Calculated properties

According to r²SCAN+rVV10 on rev-vdW-DF2 geometries, an ordered monolayer of the carboxylic acid C9H18O2 (R-COOH → RCOO* + ½ H2, R = octyl) on bare θ-TaN(0001), ending in Ta (3.84 molecules per nm², 2 per cell) (remark: not checked against measurements; the uncoated surface has a lower, rebuilt form; a carboxylate has bent over, and binds through its carbon too) has a ΔE$_{rxn}$ per molecule (vs uncoated surface + gas, negative if favourable) of -4.09 eV.

At the transition-state theory on RPBE with r²SCAN+rVV10's prefactor level, a single W adatom on Mo(110) with Ga in a quarter of its top layer (remark: not checked against measurements; the added element's arrangement is assumed; the prefactor is assumed, and may be tenfold off) shows an adatom-surface atom exchange rate per path at 25 °C of 4.8e-06 s⁻¹, an adatom-surface atom exchange rate per path at 100 °C of 0.016 s⁻¹, an adatom-surface atom exchange rate per path at 250 °C of 160 s⁻¹ and an adatom-surface atom exchange rate per path at 400 °C of 27000 s⁻¹.

According to B3LYP-D4/C-PCM with no outer waters, [RuBr(H$_{2}$O)$_{5}$]⁺ in aqueous solution (octahedrally coordinated, singlet spin state) has a Ru-Br distance of 2.550 Å, a d$_{min}$(Ru–OH2) of 2.140 Å and a d$_{max}$(Ru–OH2) of 2.172 Å.

At the DD-PBE0 on HSE06 geometries level, $\mathrm{Al_{Hf}}$-$\mathrm{Si_{Hf}}$ in baddeleyite-type HfO$_{2}$ (q = 0, S = 1/2, approximately C1 symmetry) (remark: a lower, rearranged state exists) shows a net unpaired spin on all aluminum atoms combined of 0.00 electrons, a net unpaired spin on all hafnium atoms combined of -0.02 electrons, a net unpaired spin on all oxygen atoms combined of 1.02 electrons and a net unpaired spin on all silicon atoms combined of -0.01 electrons.

At the HSE06 level, O interstitial near the m-HfO$_{2}$(001)/a-SiO$_{2}$ interface (5.1 Å into the monoclinic HfO2 from interface 2, bonded to 3 Hf + 1 O at charge +2, bonded to 3 Hf at charge -2) (remark: one site in one model; the defect moves or rebonds away from this site; not converged with the cell's size; this method missed its lab check) shows a spacing of the (q/q−1) and (q+1/q) charge transition levels, U_eff = ε(q/q−1) − ε(q+1/q), at q = +1 of -0.47 eV.

At the HISS level, $\mathrm{P_{Si}}$-$\mathrm{V_{Si}}$ in zinc-blende SiGe (ordered alloy, total magnetic moment 1 μB for q = 0 and 2 μB for q = -1) (remark: the spin is unsure; the same atoms are lower as another defect; such values missed their lab check) shows an emission FWHM at 0 K for electron capture in charge state 0 of 0.10 eV and an emission FWHM at 0 K for hole capture in charge state -1 of 0.10 eV.

At the r2SCAN level, an undercoordinated As with two Ga neighbours and one As neighbour near the Al$_{2}$O$_{3}$/GaAs(001) interface with an As-terminated GaAs (1.6 Å into the GaAs from interface 2, the lower As-terminated (001) face of GaAs against Al2O3, total charge 0, reaction: As-H + H′2 → As-H′ + HH′) (remark: one path at one site in one model; an end point may not be fully relaxed; more than one step, with one saddle converged; the path dips below its end; only H's modes are counted; not checked against measurements) shows a zero-point energy of the transition state minus that of the reactant state, with hydrogen of -0.097 eV, a ZPE correction to E$_{a}$,fwd with D in place of H of -0.068 eV, a zero-point contribution to the barrier of the back reaction with hydrogen of -0.097 eV, a ZPE correction to the reverse activation energy (D) of -0.069 eV, a reaction-energy shift from zero-point motion for ¹H of 0.001 eV and a ZPE correction to ΔE$_{rxn}$ with D in place of H of 0.000 eV.

At the r²SCAN on r²SCAN+rVV10 geometries level, 2H-WSe$_{2}$ (P63/mmc) doped on the Se site to Br/(Br + Se) = 6.25% (2.0×10²¹ cm⁻³) (ordered uncharged dopants in a bulk layered crystal, r2SCAN+rVV10-optimized lattice of the undoped material, spin-orbit effects ignored) (remark: not checked against measurements) shows a number of conduction electrons per impurity atom of 1.

According to RPBE on rescaled r²SCAN geometries, the point defect $\mathrm{Br_{i}}$ in cubic RuSi (Pm$\bar{3}$m) (in equilibrium with HBr and H$_{2}$ at 1 bar each, compound phases excluded) (remark: not checked against measurements; the small cell strains the interstitial, raising its energy) has a log10 of the bromine solubility (atoms per host atom) at 100 °C of -150.3, a log10 of the bromine solubility (atoms per host atom) at 400 °C of -85.1 and a log10 of the bromine solubility (atoms per host atom) at 800 °C of -54.8.

According to HSE06 on r²SCAN geometries, an In atom (neighbours O at 2.06, 2.18, 2.20, 2.21, 2.27 and 2.32 Å; nearest metal Ga at 3.08 Å; 6.27 Å from the defect) at an O vacancy holding one H (charge 0; as H on metal; the missing O was bonded to 3 In and 1 Zn; nearest metals Zn at 1.8 Å, In at 2.2 Å, In at 2.4 Å, In at 2.4 Å and Ga at 3.7 Å) in glassy InGaZnO$_{4}$ (remark: not checked against measurements; a learned potential made the glass; it may ionize in a larger cell; this method's Ga and In couplings were 30 to 70% too small in two measured radicals; the isotropic part lacks core polarization; this form is never the stable one in HSE06) has a ¹¹⁵In hyperfine tensor average (A$_{xx}$ + A$_{yy}$ + A$_{zz}$)/3 of 107 MHz, a ¹¹⁵In HFCC (smallest-magnitude principal component) of 104 MHz, an A$_{mid}$(¹¹⁵In) (hyperfine principal value of intermediate magnitude) of 104 MHz and a largest-magnitude principal value of the ¹¹⁵In hyperfine tensor of 113 MHz.

At the r²SCAN on r²SCAN+rVV10 geometries level, a V atom (in ClOV; bonded to O and Cl, and to 2 O of the surface) of the adsorbed product of the step O-H* + O-VOCl2* → (O)2VOCl* + HCl (earlier: VOCl3 binds at O-H and loses Cl as HCl) on a-SiO$_{2}$ with OH coverage of 4.1 nm⁻² (adsorbate coverage of 0.69 per nm²) (remark: one small patch, and a learned potential made the glass; the surface is metastable, as it has a lower form; the product may have lower forms; less sure, as electrons probably drifted into a level that the hole pulls down) shows a Bader atomic charge q(V) in the core-hole final state, hole charge counted of 1.85 e and an increase in the adsorbate's Bader electron population with the core hole (an overestimate of the charge transfer) of 0.69.

According to r²SCAN+rVV10, the reaction Si-C + HCl → Si-Cl + H-C of one molecule with one Si-C bond in Si$_{40}$C$_{44}$H$_{60}$ model of a-SiC:H at 42 at% H (for cleavage of one typical Si–C bond of length 1.95 Å, Si center bound to 1 H and 3 C, departing C bound to 4 Si, angles at C of 108°, 109° and 110° to the bond) (remark: this method missed its lab check on reaction energies; the glass is a bond-switching model) has an energy of reaction from the separated gas molecule and glass, negative when energetically favored of -0.24 eV.